Calculated properties

| Crystal | Theory | q_Bader(ads) [e] | Work function change upon adsorption at one adsorbate per 1.01 nm² [eV] | Largest harmonic frequency of the adsorbed species [cm-1] |
|---|---|---|---|---|
| surface-bound SiF2I on silicon-terminated Mo5Si3(110) | rev-vdW-DF2 | -0.30 | 0.33 | 825 |